Formula  Space group  Method  Result
FeF₄  P2₁/c  r²SCAN  largest atomic moment 3.00 μB; magnetisation 0.00 T; lead of parallel spins over the best other order -24 meV per magnetic atom
V₂OS₂  I4/mmm  r²SCAN  largest atomic moment 1.25 μB; magnetisation 0.00 T; size of the spin polarisation at Fermi level 0.0 %; lead of parallel spins over the best other order -27 meV per magnetic atom
MnPt3O6  Cmmm  r²SCAN+U  largest atomic moment 4.29 μB; magnetisation 0.00 T; lead of parallel spins over the best other order -13 meV per magnetic atom
KFe(SeO4)2  C2/m  r²SCAN+U  largest atomic moment 4.03 μB; magnetisation 0.00 T; lead of parallel spins over the best other order -9 meV per magnetic atom
Fe₇Rh  Im3̄m  r²SCAN  largest atomic moment 2.95 μB; magnetisation 2.40 T; size of the spin polarisation at Fermi level 69 %; lead of parallel spins over the best other order 154 meV per magnetic atom
NaFe₂As₂  Pm  r²SCAN  largest atomic moment 2.85 μB; magnetisation 0.00 T; size of the spin polarisation at Fermi level 0.0 %; lead of parallel spins over the best other order -291 meV per magnetic atom
K₂Be₂MnS₄  I222  r²SCAN  largest atomic moment 3.93 μB; magnetisation 0.00 T; lead of parallel spins over the best other order -408 meV per magnetic atom
Sc₃BN  Cmcm  r²SCAN  largest atomic moment 0.17 μB; magnetisation 0.06 T; size of the spin polarisation at Fermi level 16 %; lead of parallel spins over the best other order 0.1 meV per magnetic atom
Mg₂NiO₃  Immm  r²SCAN+U  largest atomic moment 1.68 μB; magnetisation 0.00 T; lead of parallel spins over the best other order -47 meV per magnetic atom
CrFe₅N₂  C2  GGA-PBE  largest atomic moment 2.06 μB; magnetisation 1.29 T; size of the spin polarisation at Fermi level 52 %
MnVO₄  P2₁/c  r²SCAN+rVV10  largest atomic moment 2.63 μB; magnetisation 0.82 T; size of the spin polarisation at Fermi level 100 %; lead of parallel spins over the best other order 5.2 meV per magnetic atom
Na₃U₂Sb₄  P6₃/mcm  GGA-PBE  largest atomic moment 2.66 μB; magnetisation 0.30 T; size of the spin polarisation at Fermi level 48 %; lead of parallel spins over the best other order 31 meV per magnetic atom
RbAgScF₆  Imma  r²SCAN+rVV10  largest atomic moment 0.52 μB; magnetisation 0.00 T; lead of parallel spins over the best other order -27 meV per magnetic atom
YMgGe  P-62m  r²SCAN  largest atomic moment 0.28 μB; magnetisation 0.16 T; size of the spin polarisation at Fermi level 13 %
CsCo₂F₇  Pmc2₁  r²SCAN+U  largest atomic moment 3.09 μB; magnetisation 0.00 T; lead of parallel spins over the best other order -127 meV per magnetic atom
GdFeSi₂  Cmcm  r²SCAN  largest atomic moment 7.09 μB; magnetisation 0.00 T; size of the spin polarisation at Fermi level 0.0 %; lead of parallel spins over the best other order -9 meV per magnetic atom